Calculated properties

Crystal  Symmetry  Case  Functional  Remark  Result
GdCoPb₃  Fmm2, #42  -  DFT-PBEsol  -  mean atomic volume 25.0 A^3/atom
VAu3  P63/mmc  (0001) surface, 9.2 Å film  DFT-PBEsol  not the ground state  E_surf 1.30 J/m²
GaAl₅N₆  Amm2, #38  -  sX-LDA  -  computed widest DOS gap near the Fermi level EF 3.746 eV; computed E_LUMO − E_HOMO 3.746 eV
Sn₂AgAu₃In₂Bi₂  P3m1, #156  -  DFT-r2SCAN  -  mean atomic volume 28.3 A^3/atom
CdAl₄As₄S  R3m, #160  Zn incorporated on the Al sublattice (site 3 of 4), 1 in 16  MACE-MPA-0 (machine-learned potential)  -  substitution energy 1.01 eV
Ta₁₅Ru  Pm3̄m, #221  neutral interstitial O, 32-atom cell, Ru-rich  TM  doubtful: it includes the strain energy of another functional's geometry  E_f -3.75 eV
ordered Zr₀.₅Ti₀.₅PtSi  P4̄m2, #115  Ga incorporated on the Si sublattice (site 2 of 2), 1 in 8  BEEF-vdW  -  substitution energy 0.62 eV
Fe₃Pt  I4/mmm, #139  -  HISS  -  computed energy band gap 0.00 eV